Simulation summary

Within r²SCAN, PdHg4 [Im-3m, #229] is found to have an average Pd Bader charge of -0.16 e and an average Hg Bader charge of 0.04 e.
Within r²SCAN, ScNi3Cu2 [P6/mmm, #191] is found to have an average Sc Bader charge of 1.68 e, an average Ni Bader charge of -0.35 e and an average Cu Bader charge of -0.32 e.
Within r2SCAN+rVV10, C11H12N2O2 [P-1, #2] is found to have an average C Bader charge of 0.18 e, an average H Bader charge of 0.06 e, an average O Bader charge of -0.98 e and an average N Bader charge of -0.36 e.
Bi12MnO20 [C2, #5] was studied in r2SCAN+U, where its average Bi Bader charge equals 1.89 e, its average Mn Bader charge equals 1.86 e and its average O Bader charge equals -1.23 e.
TiV5Mo6 [Immm, #71] was studied in r²SCAN, where its average Ti Bader charge equals 1.09 e, its average V Bader charge equals 0.62 e and its average Mo Bader charge equals -0.70 e.
Within r²SCAN, YbPdAl [Pnma, #62] is found to have an average Yb Bader charge of 1.35 e, an average Pd Bader charge of -2.34 e and an average Al Bader charge of 0.99 e.
Within r²SCAN, BaIrGe2 [Cmcm] is found to have an average Ba Bader charge of 1.26 e, an average Ir Bader charge of -1.07 e and an average Ge Bader charge of -0.10 e.
Within r²SCAN, Ag3Ga2Al [Pmmn, #59] is found to have an average Ag Bader charge of -0.33 e, an average Ga Bader charge of 0.03 e and an average Al Bader charge of 0.95 e.
Sc3AgGa12 [P4/mmm, #123] was studied in r²SCAN, where its average Sc Bader charge equals 1.41 e, its average Ag Bader charge equals -0.20 e and its average Ga Bader charge equals -0.34 e.
Within r2SCAN+rVV10, Li2AgYBr6 [C2, #5] is found to have an average Li Bader charge of 0.91 e, an average Ag Bader charge of 0.55 e, an average Y Bader charge of 2.09 e and an average Br Bader charge of -0.74 e.
BaMnSn2F8 [P-1, #2] was studied in r2SCAN+U+rVV10, where its average Ba Bader charge equals 1.74 e, its average Mn Bader charge equals 1.64 e, its average Sn Bader charge equals 1.60 e and its average F Bader charge equals -0.82 e.
Within r2SCAN+U+rVV10, Rb2MnGeI6 [P1, #1] is found to have an average Rb Bader charge of 0.85 e, an average Mn Bader charge of 1.14 e, an average Ge Bader charge of 0.75 e and an average I Bader charge of -0.60 e.
Rb2TlInSe4 [I-4, #82] was studied in r2SCAN+rVV10, where its average Rb Bader charge equals 0.82 e, its average Tl Bader charge equals 0.74 e, its average In Bader charge equals 1.12 e and its average Se Bader charge equals -0.87 e.
Within r2SCAN+U, CeAm2O4 [Pbam, #55] is found to have an average Ce Bader charge of 2.08 e, an average Am Bader charge of 1.72 e and an average O Bader charge of -1.38 e.
Within r2SCAN+rVV10, PuI2Br6 [C2/c, #15] is found to have an average Pu Bader charge of 2.04 e, an average I Bader charge of 0.25 e and an average Br Bader charge of -0.42 e.
Within r²SCAN, Sc3Mg2Ni2 [Cmmm, #65] is found to have an average Sc Bader charge of 1.19 e, an average Mg Bader charge of -0.14 e and an average Ni Bader charge of -1.65 e.